When the NaCl-type SrO(001) surface (10.3 Å slab) is calculated with PBE+D4 (remark: doubtful: it includes the strain energy of another functional's geometry), the surface formation energy is 0.65 J/m2. When a film with its surfaces parallel to the (101̄0) planes of In₂BiTe₃ (roughly 8 Å in thickness, a {211} face of the cubic parent, outermost indium substituted with yttrium) is calculated with PBEsol, the WF is 4.93 eV. When Ir-site Fe (Fe_Ir) in C15 Laves phase CeIr₂ (1/16 substitution) is calculated with PET-OMat-S (machine-learned potential), the energy of substitution is 0.78 eV. When Cd₂Zn₃O₅ (Imm2) is calculated with PBE, the volume per atom is 14.0 Å³ per atom. We ran rev-vdW-DF2 on NbWS2Te2 (Cm) and found that its volume per atom is 21.8 Å³ per atom. We ran MACE-MPA-0 (machine-learned potential) on AlBSb₂ (P4̄m2) and found that its volume per atom is 23.8 Å³ per atom. We ran r2SCAN on Hf₆NbVN₈ (P2/m) and found that its calculated band-gap energy is 0.00 eV. We ran PBEsol on ScPb₂BiO₆ (Amm2) and found that its volume per atom is 14.6 Å³ per atom. We ran PBE+D3 on InAlS₃ (Cm) (remark: doubtful: it includes the strain energy of another functional's geometry) and found that its formation enthalpy is -0.88 eV/atom. We ran PBEsol on Zr₂AlN MAX phase and found that its mean density of states in a window of roughly ±0.4 eV centred on E_F is 0.377 states/eV per atom. When a neutral Mg vacancy (V_Mg) (site 2 of 2) in MgZn₂O₃ (P3m1) (36-atom cell, μ_i = μ_i(pure element)) is calculated with revPBE (remark: doubtful: it includes the strain energy of another functional's geometry), the formation energy E_f is 8.36 eV. When V₃Sb₂ (R3̄m) is calculated with MS2, the mean density of states in a window of roughly ±0.4 eV centred on E_F is 0.710 states/eV per atom. We ran PBE on a neutral Sb vacancy (V_Sb) (next to 3 Ga and 1 In) in In₂GaSb₃ (P3m1) (24-atom cell, μ_i = μ_i(pure element)) (remark: doubtful: it includes the strain energy of another functional's geometry) and found that its formation energy E_f is 1.97 eV. When a two-dimensional structure of Pb₃SO₆ (P2₁/m) (1L) is calculated with rev-vdW-DF2, the formation enthalpy is -1.40 eV/atom. We ran MACE-MPA-0 (machine-learned potential) on SnPb3S4 (Pm-3m) and found that its volume per atom is 26.7 Å³ per atom. We ran r2SCANh on GeSb₂Se₂Te₂ (R3m) and found that its calculated band-gap energy is 0.60 eV.